At the DFT (r2SCAN) level, polar orthorhombic (Pca2_1) Hf<sub>0.5</sub>Zr<sub>0.5</sub>O<sub>2</sub>, Gd on 6.25% of cation sites, Ge on 3.12% of cation sites, compensating O vacancies on 1.56% of O sites (stress-free, one quasi-random Zr15Hf14Gd2GeO63 cell) (remark: not checked against measurements) shows a B<sub>VRH</sub> of 197 GPa and an arithmetic mean of the Voigt and Reuss shear moduli of 92 GPa.
According to hybrid DFT (HSE06), Hf<sub>0.5</sub>Zr<sub>0.5</sub>O<sub>2</sub>:(Y,V) in the polar Pca2₁ phase, on 9.38% and 9.38% of cation sites respectively (stress-free, one quasi-random Hf13Zr13Y3V3O64 cell) (remark: not checked against measurements; the polar phase is strongly distorted; uncertain, as one strain is very soft) has a B<sub>VRH</sub> of 151 GPa and an arithmetic mean of the Voigt and Reuss shear moduli of 53 GPa.
At the DFT-PBEsol level, polar orthorhombic (Pca21) ZrO2 with Si on 3.12% of the cation sites and Sn on 3.12% of the cation sites (stress-free, one quasi-random Zr30SiSnO64 cell) (remark: not checked against measurements) shows a B<sub>VRH</sub> of 179 GPa and an arithmetic mean of the Voigt and Reuss shear moduli of 89 GPa.
At the r2SCAN+rVV10 level, gadolinium- and fluorine-doped tetragonal HfO<sub>2</sub> (space group P42/nmc) with Gd on 12.5% of the cation sites and F on 6.25% of the anion sites (stress-free, one quasi-random Hf28Gd4O60F4 cell) (remark: not checked against measurements; the tetragonal cell is distorted, and is tetragonal only on average) shows a B<sub>VRH</sub> of 202 GPa and an arithmetic mean of the Voigt and Reuss shear moduli of 66 GPa.